DFT results

1. monoclinic C7H4OBr2 [P21/m]: r²SCAN+rVV10 shifted to the HSE06 gap refractive index at long wavelengths 2.02, electronic permittivity 4.07, refractive index at 589 nm 2.16, birefringence at long wavelengths 0.648, birefringence at 589 nm 0.794, onset of direct absorption at 1 per μm 3.00 eV
2. triclinic K4(O2)F6 [P-1]: DFT-HSE06 calculated band gap 1.42 eV
3. tetragonal RbMg4As2P [P4/mmm]: r²SCAN+rVV10 mean electron effective mass 0.39 m_e
4. monoclinic CuTa2Se6 [C2/m]: r²SCAN+rVV10 formation energy -0.67 eV/atom
5. hexagonal ScZrCd6 [P-6m2]: DFT-r2SCAN interband ε2 (0.5 eV) 68, interband ε2 (0.75 eV) 47, interband ε2 (1 eV) 40, interband ε2 (1.25 eV) 26, interband ε2 (1.5 eV) 21, interband ε2 (2 eV) 14
6. orthorhombic C2H2AgN7O4 [P212121]: r²SCAN+rVV10 electron mass (along a) 5.1 m_e, electron mass (along c) 6.9 m_e, electron mass (along b) 17 m_e
7. MgUB2O7 [Pbcm]: DFT-r2SCAN mean Bader charge (Mg) 1.78 e, mean Bader charge (U) 3.11 e, mean Bader charge (B) 2.42 e, mean Bader charge (O) -1.39 e
8. orthorhombic YbPtH4 [Cmcm]: DFT-r2SCAN formation energy -0.53 eV/atom
9. monoclinic Li2Ba2CeS5 [C2/m]: DFT-HSE06 calculated band gap 2.18 eV
10. Tl2SiS3 [P-1]: r²SCAN+rVV10 electrons per atom (filled shells, Tl 6s) 1.9, band centre from the valence band top (filled shells, Tl 6s) -3.96 eV, electrons per atom (filled shells, Tl 6p) 0.9, electrons per atom (filled shells, Si 3p) 2.2, electrons per atom (filled shells, S 3p) 4.6, band centre from the valence band top (filled shells, S 3p) -2.42 eV
11. cubic CaRh4Bi12 [Im-3]: r²SCAN+rVV10 volume 27.0 Å³/atom
12. monoclinic Sr2ZnAsN [P21/m]: r²SCAN + SOC valence spin splitting 0.00 meV, valence spin splitting coefficient α 0.00 eV Å, conduction spin splitting 0.00 meV, conduction spin splitting coefficient α 0.00 eV Å
13. tetragonal AgSn2 [I4/mmm]: DFT-r2SCAN colour CIELAB (L*) 93, colour CIELAB (a*) 0.00, colour CIELAB (b*) 2, colour CIELAB (C*) 2
14. monoclinic C8H7BrClNO [P21/c]: r²SCAN+rVV10 shifted to the HSE06 gap refractive index at 589 nm (at 6° from a) 1.74, refractive index at 589 nm (along b) 1.79, refractive index at 589 nm (nearly perpendicular to the ab plane) 1.97
15. Cu3Fe4(PO4)6 [P-1]: r²SCAN+U distance to the next valence band of its spin 0.07 eV
16. trigonal CdNiIO6 [P-31c]: DFT-r2SCAN energy above hull 0.0 meV/atom, cohesive energy 3.46 eV/atom, density 6.12 g/cm³, formation energy with spin-orbit coupling -0.775 eV/atom